DFT results

According to r²SCAN+U and HSE06, orthorhombic Na<sub>5</sub>MnO<sub>4</sub> [Pmn2<sub>1</sub>] has a static dielectric constant of 8.7.